Simulation summary

1. TaCo (P63/mmc): DFT-r2SCAN resistivity times mean free path along worst axis 19.6 ×10⁻¹⁶ Ω m², spin polarisation of current -10 %
2. Ca3Ni4Ga7 (C2/m): DFT-r2SCAN electrons per atom (filled shells, Ni 3d) 9.0, band centre from the Fermi level (filled shells, Ni 3d) -1.76 eV, electrons per atom (filled shells, Ga 4s) 1.3, band centre from the Fermi level (filled shells, Ga 4s) -6.46 eV, electrons per atom (filled shells, Ga 4p) 2.4, band centre from the Fermi level (filled shells, Ga 4p) -3.10 eV
3. Ti4WAu3 (P4/mmm): DFT-r2SCAN absorption of a small sphere in water (400 to 700 nm) 16 μm²/μm³, absorption of a small sphere in water (700 to 1350 nm) 6.2 μm²/μm³
4. Sr2Ca6Au (Fm-3m): DFT-r2SCAN site moments (Sr) 0.07 μB
5. La3AgSi2 (Pnma): DFT-r2SCAN states at the Fermi level 0.38 per eV per atom
6. Cd5MnCl12 (C2/m): r2SCAN with spin–orbit coupling magnetic anisotropy constant 0.00 MJ/m³, magnetic anisotropy energy 0.0001 meV per magnetic atom, spin magnetisation 0.13 T
7. Ce2GeAt2 (P-3m1): r2SCAN+rVV10 sizes of spin moments (with spin-orbit coupling, Ce) 1.01 μB
8. C24H20O10S2 (P-1): r2SCAN+rVV10 hole mass (along a) 13 m_e
9. Ba2AgInTe5 (Cmc21): r2SCAN+rVV10 shifted to the HSE06 gap refractive index at 589 nm (along a) 3.00, refractive index at 589 nm (along b) 2.98, refractive index at 589 nm (along c) 4.44
10. TiCrRuGa (F-43m): DFT-r2SCAN states at the Fermi level 0.040 per eV per atom
11. Rb5Nb2S4Cl9 (Immm): r2SCAN+rVV10 shifted to the HSE06 gap refractive index at 589 nm (along a) 2.00, refractive index at 589 nm (along b) 1.97, refractive index at 589 nm (along c) 2.13
12. Mg4Zn3Ga4 (P2/m): DFT-r2SCAN width of hyperbolic range 0.00 eV, mean interband ε2 from 800 to 2500 nm 43
13. TiTa2W (Fm-3m): DFT-r2SCAN mean Bader charge (Ti) 1.04 e, mean Bader charge (Ta) 0.18 e, mean Bader charge (W) -1.40 e
14. YFeTeO6 (P-31c): DFT-HSE06 sizes of the largest moments within atomic spheres (Fe) 4.06 μB
15. NaScP2O7 (P21/c): DFT-r2SCAN elastic constant (C44) 38.7 GPa, elastic constant (C55) 22.9 GPa, elastic constant (C66) 41.3 GPa, elastic constant (C15) 3.3 GPa, elastic constant (C25) -5.6 GPa, elastic constant (C35) 7.9 GPa
16. HfCu3Si2 (C2/m): DFT-r2SCAN (remark: metallic, and in good metals electrons carry most of the heat) bulk over shear modulus 2.49, longitudinal sound speed 5.25 km/s, transverse sound speed 2.69 km/s, mean sound speed 3.01 km/s, Debye temperature 374 K, minimum lattice thermal conductivity 1.0 W/(m K)